- pristine (110) surface of rutile TiO2, ordered monolayer of the thiol C12H23F3S (R-SH → RS* + H*, R = 12,12,12-trifluorododecyl, H* on a surface anion), grafting density 3.49 molecules/nm², 2 per simulation cell: rev-vdW-DF2 (remark: this kind of calculation missed its lab check; sensitive to the slab's thickness; such tilts were far too large) mean tilt angle θ of the tails relative to the surface normal 53.5 °
- Au(111) (clean surface), ordered monolayer of the carboxylic acid C7HF5O2 (R-COOH → RCOO* + ½ H2, R = pentafluorophenyl), grafting density 3.92 molecules/nm², 2 per simulation cell: rev-vdW-DF2 (remark: this kind of calculation missed its lab check; such tilts were far too large; without the herringbone reconstruction) mean tilt angle θ of the tails relative to the surface normal 11.5 °
- pristine (110) face of NiAl, ordered monolayer of the carboxylic acid C7H5F9O2 (R-COOH → RCOO* + ½ H2, R = 1H,1H,2H,2H-perfluorohexyl), grafting density 3.46 molecules/nm², 2 per simulation cell: rev-vdW-DF2 (remark: this kind of calculation missed its lab check; such tilts were far too large) mean tilt angle θ of the tails relative to the surface normal 40 °
- pristine (110) face of RuAl, ordered monolayer of the alkyne C8H6 (R-C≡CH → RCC* + ½ H2, R = phenyl), grafting density 3.99 molecules/nm², 2 per simulation cell: rev-vdW-DF2 (remark: this kind of calculation missed its lab check; r2SCAN+rVV10's magnetism here may be an artefact; such tilts were far too large) mean tilt angle θ of the tails relative to the surface normal 20 °
- pristine (110) surface of rutile GeO2, ordered monolayer of the alcohol C12H26O (R-OH → RO* + H*, R = dodecyl, H* on a surface anion), grafting density 4.2 molecules/nm², 3 per simulation cell: rev-vdW-DF2 (remark: this kind of calculation missed its lab check; sensitive to the slab's thickness; such tilts were far too large; protons moved, so the layer isn't quite the equation's product) mean tilt angle θ of the tails relative to the surface normal 42.7 °
- Pt(111) (clean surface), ordered monolayer of the carboxylic acid C5H10O2 (R-COOH → RCOO* + ½ H2, R = butyl), grafting density 4.28 molecules/nm², 2 per simulation cell: rev-vdW-DF2 (remark: this kind of calculation missed its lab check; such tilts were far too large) mean tilt angle θ of the tails relative to the surface normal 55 °
- Ta(110) (clean surface), ordered monolayer of the thiol C12H10S (R-SH → RS* + ½ H2, R = biphenyl-4-yl), grafting density 4.35 molecules/nm², 2 per simulation cell: rev-vdW-DF2 (remark: this kind of calculation missed its lab check; such tilts were far too large) mean tilt angle θ of the tails relative to the surface normal 14 °
- pristine (100) face of MgO, ordered monolayer of the carboxylic acid C7H6O2 (R-COOH → RCOO* + H*, R = phenyl, H* on a surface anion), grafting density 3.79 molecules/nm², 2 per simulation cell: rev-vdW-DF2 (remark: this kind of calculation missed its lab check; such tilts were far too large) mean tilt angle θ of the tails relative to the surface normal 13 °